Computed values

(101)-oriented alpha-cristobalite SiO₂ with 4.9 Q3 Si-OH surface sites per nm², band of the symmetric Ru-C stretch of C bonded to O and Ru (one mode per cell) at the reacting site after the step O-H* + RuCpEt(CO)2 → O-Ru(C5H5)(CO)2* + C2H6, cell area 1.6 nm²; GGA-PBEsol (remark: such values missed their lab check in r2SCAN+rVV10; the product may have lower forms; less sure, as it couples to atoms that were held); harmonic frequency ω: 505 1/cm